Crystal	System	Method	Remark	Quadrupole coupling C_Q of ¹⁷O [MHz]	Field-gradient asymmetry η
amorphous mixed oxide of indium, gallium and zinc in the atomic proportions 2:3:1	O atom (of a hydroxyl; neighbours Zn at 1.94 Å (which has 5 O), In at 2.05 Å (6 O), In at 2.52 Å (6 O); H at 1.004 Å; 1.0 Å from the defect) at interstitial H (charge -1; as a hydroxyl; nearest metals Ga at 2.3 Å, Zn at 2.5 Å, In at 2.6 Å, Ga at 3.1 Å and In at 3.1 Å)	LAK on r2SCAN geometries	such values missed their lab check; a learned potential made the glass; metals trap two of the electrons, and in HSE06 such forms are almost never as stable as charge +1; includes a lasting rearrangement of the glass; the sign means little, as η is near 1	-5.10	0.81